Simulation summary

Cu4SnP10 (#160), phosphorus vacancy, crystallographic site 9b, atomic coordinates (0.17, 0.83, 0.33) | DD-RSH-CAM (remark: further charges may be stable) | transition level above valence band (+1/-1): 0.88 eV | transition level below conduction band (+1/-1): 0.10 eV